Na2HgF6 (Fm-3m) / PET-MAD-S 1.6 (machine-learned potential) / lowest optical phonon at the zone centre (negative if imaginary): -121.3 cm⁻¹
CoPt<sub>3</sub>Pd<sub>4</sub> (C2/m, no. 12) / EAM (force field) / lowest optical phonon at the zone centre (negative if imaginary): 58.14 cm⁻¹